Computed values

Q: What does r2SCAN give for K2Mg(H2P2O7)2·2H2O (P-1) (remark: without LO-TO splitting)?
A: The highest-frequency Γ mode without LO–TO splitting is 3445 cm-1.

Task: estimate the r2SCAN+rVV10 result for monoclinic InSb3S6 (No. 11) (remark: without LO-TO splitting).
Answer: highest-frequency Γ mode without LO–TO splitting 337 cm-1